DFT results

orthorhombic Si₂ON₂ (Cmc2₁), Sr_Si by r2SCAN meta-GGA (remark: this charge state isn't settled) -> nearest-neighbour distance dNN of Sr (neighbour: O), charge +2 2.24 Å, off-center displacement of Sr (charge state +2) 2.21 Å, nearest-neighbour distance dNN of Sr (neighbour: O), charge -1 2.21 Å, off-center displacement of Sr (charge state -1) 2.01 Å, nearest-neighbour distance dNN of Sr (neighbour: O), charge -2 2.23 Å, off-center displacement of Sr (charge state -2) 0.94 Å